Calculated properties

| formula | space group | functional | volume per atom [Å³/atom] |
|---|---|---|---|
| Co<sub>4</sub>MnSc | F-43m | r2SCAN meta-GGA | 13.0 |